* Ba4SeS2Te (Pmmm), +0.5% uniaxial strain along [001]: DFT-r2SCAN lowest optical phonon at the zone centre (negative if imaginary) 40.89 cm⁻¹, mean electronic relative permittivity 4.731, long-wavelength refractive index (mean over directions) 2.175
* Al3P2As (Pmn21): DFT (LDA) lowest optical phonon at the zone centre (negative if imaginary) 78.70 cm⁻¹